{"formula": "InAl4P5", "sg": "I-4m2", "case": "Ge substituting for In, 1 in 5", "xc": "r2SCAN+D3(BJ)-ATM", "remark": "doubtful: it includes the strain energy of another functional's geometry", "ΔE_sub [eV]": 1.56}
{"formula": "triclinic MnSe4TiV", "sg": "P1", "case": "Zr_Ti, substituted fraction x = 1/4", "xc": "PET-OMat-S (machine-learned potential)", "ΔE_sub [eV]": -0.41}
{"formula": "Ca2CuO3", "sg": "Immm", "case": "Te substituting for Cu, 1 in 5", "xc": "r2SCAN", "remark": "doubtful", "ΔE_sub [eV]": 1.61}
{"formula": "wurtzite-derived Mg2N3P", "case": "Ti_Mg, substituted fraction x = 1/12", "xc": "HSE06", "ΔE_sub [eV]": 0.88}
{"formula": "tetragonal CsHgLiSe2", "sg": "I-4m2", "case": "Co_Li, substituted fraction x = 1/5", "xc": "r2SCAN", "ΔE_sub [eV]": 3.22}
{"formula": "trigonal Ti2V5W5", "sg": "P3m1", "case": "Hf_V (next to 2 Ti, 3 V and 9 W), substituted fraction x = 1/15", "xc": "r2SCAN", "ΔE_sub [eV]": 0.54}
{"formula": "monoclinic Ag8Al4Y", "sg": "C2/m", "case": "Zn_Al, substituted fraction x = 1/8", "xc": "PET-OMat-S (machine-learned potential)", "ΔE_sub [eV]": 0.17}
{"formula": "hexagonal SSeZr", "sg": "P63mc", "case": "Bi_S, substituted fraction x = 1/8", "xc": "PET-OMat-S+D3(BJ) (machine-learned potential)", "ΔE_sub [eV]": 3.12}
{"formula": "orthorhombic AlGa3P3Sb", "sg": "Amm2", "case": "Ti_Al, substituted fraction x = 1/4", "xc": "PBEsol", "ΔE_sub [eV]": 0.86}
{"formula": "Pd3In", "sg": "Pm-3m", "case": "Cd substituting for Pd, 1 in 24", "xc": "PET-OMat-S (machine-learned potential)", "ΔE_sub [eV]": -0.36}
{"formula": "trigonal AlGa2P3", "sg": "P3m1", "case": "In_Al (site 1 of 2), substituted fraction x = 1/8", "xc": "r2SCAN", "remark": "doubtful: it includes the strain energy of another functional's geometry", "ΔE_sub [eV]": 0.93}
{"formula": "orthorhombic Si3Ta5", "sg": "Fmmm", "case": "Cu_Si (10-fold site), substituted fraction x = 1/12", "xc": "r2SCAN", "ΔE_sub [eV]": 1.45}
{"formula": "orthorhombic CdIn2Se4", "sg": "Fmm2", "case": "Pb_In (site 2 of 2), substituted fraction x = 1/8", "xc": "r2SCAN", "ΔE_sub [eV]": 1.42}
{"formula": "InGa6P3As4", "sg": "R3m", "case": "Fe substituting for Ga (site 1 of 6), 1 in 18", "xc": "r2SCAN+rVV10", "remark": "doubtful: it includes the strain energy of another functional's geometry", "ΔE_sub [eV]": 1.66}
{"formula": "wurtz-stannite Cu2MnS4Si", "case": "Te_S (site 2 of 3), substituted fraction x = 1/16", "xc": "r2SCAN", "ΔE_sub [eV]": 1.53}
{"formula": "Cd3ZnSeTe3", "sg": "Pmm2", "case": "Sb substituting for Cd (next to 1 Se and 3 Te), 1 in 12", "xc": "PBEsol+D3(BJ)", "remark": "doubtful: it includes the strain energy of another functional's geometry", "ΔE_sub [eV]": 2.34}
{"formula": "rhombohedral AlO6Sc2V", "sg": "R3", "case": "Zn_Al, substituted fraction x = 1/4", "xc": "HSE06", "remark": "doubtful: the cell isn't fully relaxed", "ΔE_sub [eV]": 4.71}
{"formula": "tetragonal AgBaGaMg2", "sg": "I4mm", "case": "Sr_Ba, substituted fraction x = 1/5", "xc": "r2SCAN", "ΔE_sub [eV]": 0.01}
{"formula": "InO4V-I", "case": "Cu_In (site 1 of 2), substituted fraction x = 1/4", "xc": "PBEsol", "ΔE_sub [eV]": 4.12}
{"formula": "rhombohedral GeNi3PtSi3", "sg": "R3", "case": "As_Ge, substituted fraction x = 1/4", "xc": "PBEsol", "ΔE_sub [eV]": 0.48}
{"formula": "antiperovskite CNi3Zn", "case": "Ge_C, substituted fraction x = 1/8", "xc": "r2SCAN", "ΔE_sub [eV]": 1.39}
{"formula": "Sc5Ge3", "sg": "P63/mcm", "case": "Zr substituting for Sc (8-fold site), 1 in 20", "xc": "HSE06", "remark": "doubtful: it includes the strain energy of another functional's geometry", "ΔE_sub [eV]": 0.28}
{"formula": "tetragonal CoHfIn5", "sg": "P4/mmm", "case": "Al_In (12-fold site), substituted fraction x = 1/20", "xc": "PBEsol", "ΔE_sub [eV]": -0.15}
{"formula": "D03 AlFe3", "case": "Mo_Al, substituted fraction x = 1/8", "xc": "r2SCAN", "remark": "doubtful", "ΔE_sub [eV]": 1.05}